First-principles data

crystal	system	method	remark	result
β-Si3N4(0001) with 6.0 NH2 and 6.0 NH per nm²	surface N atom (bonded to H and Si, and to Hf of the adsorbate; accepting an H bond from N, donating an H bond to N; 0.1 Å above the adsorbate-free surface's top heavy atom) beside the adsorbed product of the step N-Hf(C5H5)(NMe2)2* + N2H4 → N-Hf(C5H5)(NMe2)(NHNH2)* + HNMe2 (earlier: HfCp(NMe2)3 binds at N-H and loses NMe2 as HNMe2), coverage 0.67 per nm²	HSE06 ΔSCF on r2SCAN+rVV10 geometries	its lab check passed, but had no case like this; the product may have lower forms	N 1s XPS binding energy referred to the vacuum level of the surface before adsorption and calibrated to a single measured peak 400.36 eV; N 1s chemical shift referenced to the substrate's own N 1s line -0.08 eV
gaseous MoCl3(NMe2)	name: trichloro(dimethylamido)molybdenum	B2GP-PLYP-D3(BJ)//ωB97X-D3(BJ)	not checked against measurements; spin-contaminated	IP_vert 7.92 eV; adiabatic ionisation energy 7.48 eV
CuAu-type In0.5Ga0.5As	V_In defect, atomically ordered alloy, global-minimum geometry for each charge state q	DD-r2SCAN	not checked against measurements	Ω_rel for q = -2 with EF at the valence-band maximum -25.6 Å³; relaxation volume for q = -2, EF at the CBM -57.5 Å³; biaxial strain coefficient of the formation energy ((001) plane, tensile strain positive) in charge state -2, Fermi energy at the valence-band maximum 246 meV/%; min. dE_f/dε over orientations (uniaxial stress ∥ [100], tetragonal cell, tensile ε > 0, q = -2, EF = E_VBM) 79 meV/%; max. dE_f/dε over orientations (uniaxial stress ∥ [100], tetragonal cell, tensile ε > 0, q = -2, EF = E_VBM) 162 meV/%
gas-phase reaction N(CH3)3 → N(CH3)2 + CH3	-	r2SCAN+rVV10//PBE0-D3(BJ)	-	298 K enthalpy of reaction 291.9 kJ mol⁻¹
Al(CH3CH(CH2)CH3)3 adsorbed on Al-terminated θ-CuAl2(001)	-	rev-vdW-DF2	this method missed its lab check on binding energies; some starts fell apart, so it may be short-lived	harmonic ΔG_ads at 200 °C, 10 Pa 0.14 eV; harmonic ΔG_ads at 300 °C, 10 Pa 0.43 eV; harmonic ΔG_ads at 400 °C, 10 Pa 0.73 eV
perovskite-phase SrTiO3 with Ta occupying 1 of the Ti sites and N occupying 1 of the O sites in 8 formula units	minimum-energy configuration among those sampled, fully optimized, P1 symmetry, a ≤ b ≤ c in pseudocubic notation	DFT-LDA	not checked against measurements; the cell is polar, so this may be a frozen ferroelectric's response; omits the quantum motion that keeps real SrTiO3 non-polar; includes local shifts around the defects	ionic polarization calculated from formal charges 7.8 μC/cm²
the third transition state in the aqueous oxidation of the Si-Ge bond of Si(OH)3-GeH3 (a cluster model of SiGe) by peracetic acid	3 further explicit waters, etchant at 1 mol/L, multistep oxidation; at this point: Ge-O forms, Si-Ge breaks, O-O breaks and H transfer	ωB97M-V/SMD//B3LYP-D4	-	WBI(Si–Ge_leaving) 0.68; intrinsic atomic orbital (IAO) charge on the Si center 1.62 e; IAO charge on the leaving Ge 0.17 e
Si–O bond cleavage in Si(OH)3-OSi(OH)3 (a cluster model of SiO2) by H3PO4 together with H3O⁺ in aqueous solution	3 extra explicit H2O, [preassociated etchant] = 1 M, associative alternative to the lowest-energy path found	LC-ωPBE-D3(BJ)/SMD//B3LYP-D4	this method missed its lab check	ΔG‡(25 °C, largest rise from reactants or any earlier minimum) 68.1 kJ mol⁻¹
slab model of the orthorhombic Pca21 HfO2 (001) surface (free-standing, 6 cation layers)	polar axis [001], substitutions of 2 F for one O, 1 per side per 26 Å², surfaces named by the polarization before relaxation	r2SCAN+rVV10	not checked against measurements; the film left that phase as it relaxed, and what it became depends on the search; rough, as the bare film leaves this phase	E_sub per substitution of 2 F for one O on the pristine slab, using HF and producing H2O (negative when energetically favoured) -2.674 eV
NaCl-type Al0.67Sc0.33N with Gd substituting 2.08% of the cations	no applied stress, one SQS realization with cell contents Al31Sc16GdN48	r2SCAN+rVV10	not checked against measurements	lattice parameter a 4.240 Å
SrHfO3 in its perovskite form	(001) film, +1% biaxial epitaxial strain, Pnma, apc ≤ bpc	GGA-PBEsol	not checked against measurements	lattice parameter a 4.112 Å; lattice constant b 4.112 Å; lattice parameter c 4.042 Å; V per formula unit 68.36 Å³; ⟨B–X–B⟩ angle (B = octahedral cation, X = bridging anion) 157.0 °
single gas-phase pair of neutral Li atoms	lowest-energy state found, classical scattering from the repulsive branch, as a function of c.m. collision energy	scalar-relativistic CCSD(T)	not checked against measurements; less sure, as one determinant describes the pair poorly	transport cross section at 100 eV 0.602 Å²; transport cross section at 300 eV 0.212 Å²; transport cross section at 1000 eV 0.0490 Å²
amorphous SiO2 (low density)	one Ne atom, site of lowest insertion energy in one supercell, nearest atom of the unperturbed glass 3 Å from its center, tightest contact Ne–O 3.01 Å	rev-vdW-DF2 on r2SCAN+rVV10 geometries	not checked against measurements; the glass is a bond-switching model	gas insertion energy E_ins (w.r.t. the free gas, negative for binding) -0.09 eV
unsupported 4-cation-layer ZrO2 (111) slab cleaved from the centrosymmetric orthorhombic Pbcn phase	indices based on a 5.0 × 5.6 × 5.2 Å unit cell, bare surfaces	LDA on r2SCAN+rVV10 geometries	not checked against measurements	polymorph energy of the bulk from which the slab was cut, measured from the monoclinic (P21/c) bulk 198.1 meV per cation
V in place of W in free-standing 2H-WTe2 (monolayer)	-	rev-vdW-DF2	such values missed their lab check	(0/1−) thermodynamic transition level above the valence band edge 0.38 eV; (0/1−) thermodynamic transition level below the conduction band edge 0.72 eV; ε(0/-1) − E_vac -4.52 eV
Si-H bond breaking in Si(OH)F2-H (etch species: HF2⁻, solvent: water)	plus 3 explicit H2O, etchant conc. 1 M, proceeding associatively	PBE0-D3(BJ)/SMD//B3LYP-D4	this method missed its lab check	free energy of activation ΔG_act (25 °C, max. rise from reactants or any prior minimum, even off-path) 45.8 kJ mol⁻¹; log10 of the Eyring rate constant per bond (s⁻¹) at 25 °C and 1 M etchant 4.8